{"formula": "single H-for-Ni substitution 4.2 Å under the mixed Al–Ni termination of NiAl(110)", "case": "H sits at the side of the vacancy, whose formation is included", "xc": "RPBE on rescaled rev-vdW-DF2 geometries", "remark": "the same calculation in rev-vdW-DF2 missed its lab check on pure metals", "substitution energy (H taken from gaseous ½ H2, Ni returned to ferromagnetic solid Ni) [eV]": 1.53}
{"formula": "single germanium solute atom on a substitutional site 2.2 Å below the (110) surface of tungsten", "xc": "rev-vdW-DF2", "remark": "this method missed its lab check on pure metals", "substitution energy (Ge taken from solid Ge, W returned to solid W) [eV]": 1.30, "segregation energy (from the like site 4.4 Å deep, negative if this site is favored) [eV]": 0.17}
{"formula": "Cu_Mo defect 2.4 Å beneath the Si-terminated hexagonal MoSi₂(101̄1) surface", "xc": "r2SCAN+rVV10 on rescaled rev-vdW-DF2 geometries", "remark": "the same calculation in rev-vdW-DF2 missed its lab check on pure metals", "substitution energy (Cu taken from solid Cu, Mo returned to solid Mo) [eV]": 2.26, "segregation energy (from the like site 4.6 Å deep, negative if this site is favored) [eV]": -0.73}
{"formula": "single zinc solute atom on a substitutional site 5.2 Å below the (111) surface of molybdenum", "xc": "RPBE on rescaled rev-vdW-DF2 geometries", "remark": "the same calculation in rev-vdW-DF2 missed its lab check on pure metals", "substitution energy (Zn taken from solid Zn, Mo returned to solid Mo) [eV]": 0.96}
{"formula": "substitutional Mo at a lattice site 2.2 Å below the stepped Rh(211) surface", "xc": "r2SCAN+rVV10 on rescaled rev-vdW-DF2 geometries", "remark": "the same calculation in rev-vdW-DF2 missed its lab check on pure metals; the slab may have a lower magnetic state", "substitution energy (Mo taken from solid Mo, Rh returned to solid Rh) [eV]": -1.19, "segregation energy (from the like site 4.5 Å deep, negative if this site is favored) [eV]": -0.35}
{"formula": "B in place of one N atom in the top plane of the N-terminated ε-TaN(10-11) surface", "xc": "r2SCAN+rVV10 on rescaled rev-vdW-DF2 geometries", "remark": "the same calculation in rev-vdW-DF2 missed its lab check on pure metals", "substitution energy (B taken from gaseous BH3 minus 3/2 H2, N returned to gaseous NH3 minus 3/2 H2) [eV]": 1.82, "segregation energy (from the like site 4.8 Å deep, negative if this site is favored) [eV]": 0.77}
{"formula": "Ta in place of one Si atom 1.9 Å below the Si-terminated NbSi2(10-12) surface", "xc": "r2SCAN+rVV10 on rescaled rev-vdW-DF2 geometries", "remark": "the same calculation in rev-vdW-DF2 missed its lab check on pure metals", "substitution energy (Ta taken from solid Ta, Si returned to solid Si) [eV]": 1.63, "segregation energy (from the like site 4.1 Å deep, negative if this site is favored) [eV]": -0.19}
{"formula": "Ru_Ni defect at a site 3.4 Å under the (100) surface of ferromagnetically ordered Ni", "xc": "rev-vdW-DF2", "remark": "this method missed its lab check on pure metals", "substitution energy (Ru taken from solid Ru, Ni returned to ferromagnetic solid Ni) [eV]": 0.53, "segregation energy (from the like site 5.2 Å deep, negative if this site is favored) [eV]": 0.04}
{"formula": "gallium incorporated at one lattice site of the aluminum plane that terminates the (001) surface of theta-phase CuAl₂", "xc": "BEEF-vdW on rescaled rev-vdW-DF2 geometries", "remark": "the same calculation in rev-vdW-DF2 missed its lab check on pure metals; run without spin, though it may be magnetic", "substitution energy (Ga taken from gaseous GaH3 minus 3/2 H2, Al returned to solid Al) [eV]": -1.56, "segregation energy (from the like site 4.7 Å deep, negative if this site is favored) [eV]": -0.41}
{"formula": "N in place of one Ta atom 1.2 Å below the Si-terminated TaSi2(10-12) surface", "case": "N relaxes off the site", "xc": "BEEF-vdW on rescaled rev-vdW-DF2 geometries", "remark": "the same calculation in rev-vdW-DF2 missed its lab check on pure metals", "substitution energy (N taken from gaseous NH3 minus 3/2 H2, Ta returned to solid Ta) [eV]": 3.40, "segregation energy (from the like site 4.2 Å deep, negative if this site is favored) [eV]": -1.75}
{"formula": "one Ti atom filling a single Al vacancy 2.2 Å beneath the Al/Rh-terminated (110) facet of RhAl", "xc": "r2SCAN+rVV10 on rescaled rev-vdW-DF2 geometries", "remark": "the same calculation in rev-vdW-DF2 missed its lab check on pure metals", "substitution energy (Ti taken from solid Ti, Al returned to solid Al) [eV]": 0.12, "segregation energy (from the like site 4.3 Å deep, negative if this site is favored) [eV]": -0.25}
{"formula": "one Ti atom filling a single Al vacancy 4.1 Å beneath the Al/Co-terminated (110) facet of CoAl", "xc": "BEEF-vdW on rescaled rev-vdW-DF2 geometries", "remark": "the same calculation in rev-vdW-DF2 missed its lab check on pure metals", "substitution energy (Ti taken from solid Ti, Al returned to solid Al) [eV]": 0.04}